Simulation summary

We ran PBEsol on Ru6Al5Sn (Cmmm) and found that its density of states within about 0.4 eV of the Fermi level is 0.702 states/eV per atom.